DFT results

* hexagonal Cr2 Mo1 N3 [P-62c, hexagonal]: SevenNet-l3i5 (machine-learned potential) bulk modulus K 347 GPa